a shorted capacitor of tetragonal (P4mm) PbZr0.5Ti0.5O3 (001) between Pd(001) electrodes (17 cation planes thick, ending in PbO, ordered alloy, fcc Pd strained to fit the film, single domain, at the interface that the polarization points toward) was studied in r2SCAN+rVV10 (remark: not checked against measurements; an interface reacted), where its areal density of Pb(film)–Pd(electrode) contacts equals 25.2 per nm², its smallest interatomic separation between film-side Pb and electrode-side Pd equals 2.89 Å and its average Pb–Pd contact length (Pb in the film, Pd in the electrode) equals 2.89 Å.